AgCu (R-3m)
functional: GGA-PBEsol
remark: without LO-TO splitting
ω_max(Γ): 217 cm^-1

pyroxene-type BiGaO3, uniaxially strained by +2.4% along [001]
functional: r²SCAN+D4
remark: without LO-TO splitting
ω_max(Γ): 743 cm^-1

cubic Ca4Pt (Pm-3m, no. 221)
functional: HSE06
remark: without LO-TO splitting
ω_max(Γ): 208 cm^-1

tetragonal diplatinum silicide
functional: HSEsol
remark: without LO-TO splitting
ω_max(Γ): 346 cm^-1